Calculated properties

Within r²SCAN, lattice diffusion of Pt in Ir (remark: this method missed its lab check) is found to have a diffusion activation energy Q, including any defect formation of 4.16 eV.

Within PBEsol, grain-boundary diffusion of Al along the (11$\bar{2}$4)[1$\bar{1}$00] symmetric tilt boundary of hcp Ru (remark: the same calculation in r2SCAN missed its lab check) is found to have a Q = E$_f$ + E$_m$ along [1$\bar{1}$00] (E$_f$ = 0 if no defect must form) of 2.88 eV, a Q = E$_f$ + E$_m$ along [22$\bar{4}$$\bar{3}$] (E$_f$ = 0 if no defect must form) of 2.52 eV, an activation energy difference relative to bulk diffusion, along the easiest direction of -2.52 eV and a minimum Q$_{gb}$ plus segregation energy, relative to lattice diffusion of -3.12 eV.